At the DFT-HSE06 level, C substituting for B in Mg2Rh5GaB2 (P4/mbm) (1 in 8) shows a substitution energy E_sub of 1.97 eV. At the DFT-r2SCAN level, the (11-20) face of Ti3MoC4 (R-3m, rhombohedral) (7.6 Å film) shows a surface energy of 3.48 J/m^2. At the DFT-HSE06 level, the (100) face of silver tantalate (AgTaO3) (P4/mbm, tetragonal) (5.5 Å film) shows an E_vac − E_CBM of 3.08 eV. At the DD-PBE0 level, ordered RbAlSe1.5S0.5 (P1, triclinic) shows a calculated energy band gap of 4.55 eV.